Compound & Symmetry & Case & Method & Remark & Hole mass (harmonic mean over directions) [m_e] \\
\hline
ZnMgO2 & Cm, monoclinic & - & r2SCAN meta-GGA & doubtful & 0.983 \\
zirconia & P42/nmc, tetragonal & +3% shear strain between [001] and [100] & DFT (PBE) & doubtful & 1.579 \\
La2Si3O9 & P63/m & - & DFT-LDA & - & 2.634 \\
scandium niobate & P-4m2, tetragonal & - & r2SCAN meta-GGA & - & 1.322 \\
CdCa5O6 & Cm, monoclinic & +1.5% uniaxial strain along [100] & DFT (PBEsol) & doubtful & 2.106 \\
HZO & I41/a, tetragonal & +2% biaxial strain in the (001) plane & TPSS & doubtful & 1.391 \\
Al2B2N3P & Pmm2, orthorhombic & - & PBE+D3(BJ) & - & 1.197 \\
HfSn2S5Se & P3m1, trigonal & - & DFT-LDA & - & 0.543 \\